DFT results

| compound | system | functional | lowest optical phonon at the zone centre (negative if imaginary) [cm⁻¹] |
|---|---|---|---|
| alpha-bismuth ferrite | ε_[0001] = -1.5%, uniaxial | GGA-PBEsol | 91.45 |